First-principles data

At the r2SCAN, from the Fermi surface level, Ru₂Sr in Fd3̄m shows a mean plasma frequency of 5.64 eV.
According to r2SCAN, from the Fermi surface, CaBeGe in P-6m2 has a mean plasma frequency of 3.37 eV.
At the r2SCAN+rVV10, from the Fermi surface level, Mg₂Pd in Fd3̄m shows a mean plasma frequency of 4.32 eV.
At the r2SCAN, from the Fermi surface level, B27 titanium monosilicide shows a mean plasma frequency of 2.47 eV.
At the r2SCAN, from the Fermi surface level, ReTi₃ in Fm3̄m shows a mean plasma frequency of 6.10 eV.
According to r2SCAN, from the Fermi surface, GeSbTe₃ in R3m has a mean plasma frequency of 4.56 eV.
According to r2SCAN, from the Fermi surface, Au₂Ga₂In in P6₃/mmc has a mean plasma frequency of 6.43 eV.
According to r2SCAN, from the Fermi surface, AlIr₂Ti in I4/mmm has a mean plasma frequency of 3.77 eV.
At the r2SCAN+rVV10, from the Fermi surface level, TaCo5 in Cmmm shows a mean plasma frequency of 3.96 eV.
According to r2SCAN, from the Fermi surface, Cu₃Sc₂ in I4/mmm has a mean plasma frequency of 4.55 eV.
According to r2SCAN, from the Fermi surface, Sc2ZrN3 in C2/m has a mean plasma frequency of 5.56 eV.
According to r2SCAN, from the Fermi surface, AlCu₂Sc in Fm3̄m has a mean plasma frequency of 5.16 eV.
According to r2SCAN, from the Fermi surface, NSc₃Tl in Pm3̄m has a mean plasma frequency of 2.92 eV.
According to r2SCAN, from the Fermi surface, B2 MnNi in Pm3̄m has a mean plasma frequency of 6.34 eV.
According to r2SCAN, from the Fermi surface, Al₂Rh₃Zn in P4/mmm has a mean plasma frequency of 4.99 eV.
At the r2SCAN, from the Fermi surface level, InPPt₅ in P4/mmm shows a mean plasma frequency of 3.47 eV.